Simulation summary

CoSi2 (P4/mmm), (110) surface, 9.5 Å film by DFT-PBEsol => DOS within ~0.2 eV of E_F 0.479 states/eV per atom, maximum site-projected spin moment 0.000 μ_B